First-principles data

According to rVV10, molybdenum-site iron (Fe_Mo) (site 4 of 4) in trigonal ordered MoS1.75Te0.25 (P3m1, no. 156) (1/12 substitution) (remark: doubtful) has a cell spin magnetic moment of 0.480 μB and a largest local magnetic moment (spin contribution) of 0.265 μB.

At the DFT (r2SCAN) level, a neutral aluminum vacancy defect (Vac_Al) in monoclinic AlBGaN3 (Cc, no. 9) (36-atom host supercell) shows a cell spin magnetic moment of 3 μB and a largest local magnetic moment (spin contribution) of 0.543 μB.

According to DFT (PBEsol), tungsten-site iridium (Ir_W) in scheelite strontium tungstate (1/4 substitution) (remark: doubtful: it relaxed to a cell whose proportions differ from the given one's by over 8%) has a cell spin magnetic moment of 1 μB and a largest local magnetic moment (spin contribution) of 0.434 μB.

According to WC, a neutral phosphorus vacancy defect (Vac_P) in orthorhombic ordered Ga0.25Al0.75P0.5As0.5 (Cmm2, no. 35) (32-atom host supercell) (remark: doubtful) has a cell spin magnetic moment of 0.323 μB and a largest local magnetic moment (spin contribution) of 0.043 μB.

At the GAM level, calcium-site tantalum (Ta_Ca) in monoclinic calcium metavanadate (C2/m, no. 12) (x_Ta = 25%) (remark: doubtful: the moment doesn't fit the electron count, so bands are partly filled on this k-mesh) shows a cell spin magnetic moment of 2.31 μB and a largest local magnetic moment (spin contribution) of 0.569 μB.

At the TM level, aluminum-site platinum (Pt_Al) in chalcopyrite copper aluminum disulfide (I-42d, no. 122) (1/8 substitution) (remark: doubtful: the moment doesn't fit the electron count, so bands are partly filled on this k-mesh) shows a cell spin magnetic moment of 1.663 μB and a largest local magnetic moment (spin contribution) of 0.522 μB.

At the hybrid DFT (HSE06) level, americium-site yttrium (Y_Am) in a sheet of americium oxybromide (x_Y = 12.5%) shows a cell spin magnetic moment of 42 μB and a largest local magnetic moment (spin contribution) of 5.974 μB.

At the DFT (PBEsol) level, Mn substituting for Co in CoPt3 (P-6m2) (1 in 9) (remark: doubtful) shows a cell spin magnetic moment of 27.63 μB.

At the r2SCAN+rVV10 level, a neutral Ni vacancy (site 3 of 3) in Ni5O8 (C2/m) (26-atom cell) (remark: not the ground state) shows a cell spin magnetic moment of 4 μB and a largest local magnetic moment (spin contribution) of 1.459 μB.

According to TASK, a neutral silicon vacancy defect (Vac_Si) (site 1 of 2) in tetragonal O8ScSi2Ta (I-4, no. 82) (48-atom host supercell) has a cell spin magnetic moment of 4.001 μB and a largest local magnetic moment (spin contribution) of 0.741 μB.

According to HISS, boron-site oxygen (O_B) in tetragonal B2CrIr5Sc2 (P4/mbm, no. 127) (1/8 substitution) has a cell spin magnetic moment of 10.73 μB and a largest local magnetic moment (spin contribution) of 3.051 μB.

According to optB88-vdW, oxygen-site bromine (Br_O) in O1-nickel dioxide (P-3m1, no. 164) (x_Br = 16.7%) has a cell spin magnetic moment of 1 μB and a largest local magnetic moment (spin contribution) of 0.236 μB.